HSE06-D3(BJ)//r²SCAN+rVV10 with a ωB97M-V cluster correction predicts that the reaction Si3H8(g) → Si2H5* + SiH3* (dissociative adsorption) at the two atoms of one dimer (bare Si and bare Si) on otherwise Cl-terminated Si(001)-(2×1) (periodic cell with a 2.36 nm² cross section) (remark: not checked against measurements) has a reactant adsorption energy (negative if bound) of -0.85 eV and an energy change on forming the product from the separated reactants of -2.87 eV.

ωB97M-V//r²SCAN+rVV10 predicts that the reaction O-MoOCl3* + H2O → O-MoCl3(OH)2* (addition across a double bond; following O-H* + MoOCl4 → O-MoOCl3* + HCl; the grafted Mo is bonded to one O of the surface) on α-cristobalite SiO2(101) with single silanols (one OH per surface Si) at 4.9 per nm² (1.63 nm² slab cell) (remark: not checked against measurements) has an adsorption energy before reaction (negative if bound) of -0.89 eV, an E_rxn (product vs. separated reactants) of 0.57 eV and a reaction energy ΔE, separated reactants → product, at the most favorable site found of 0.39 eV.